Simulation summary

Calculations on Sr4AlNbO8 (P2_1/c) with DFT-r2SCAN yield a single-crystal elastic constant C46 of -1.0 GPa.
Calculations on Ca2CuN (Cmcm) with DFT-r2SCAN yield a single-crystal elastic constant C44 of 26.3 GPa, a single-crystal elastic constant C55 of 31.2 GPa and a single-crystal elastic constant C66 of 33.0 GPa.
With DFT-r2SCAN, we obtain for Sr2PrCu2GaO7 (Ima2) a single-crystal elastic constant C11 of 191 GPa, a single-crystal elastic constant C12 of 82.2 GPa, a single-crystal elastic constant C13 of 75.9 GPa, a single-crystal elastic constant C22 of 221 GPa, a single-crystal elastic constant C23 of 82.9 GPa and a single-crystal elastic constant C33 of 243 GPa.
Calculations on CH2ClHgN5 (P21/c) with r2SCAN+rVV10 yield a single-crystal elastic constant C46 of 0.7 GPa.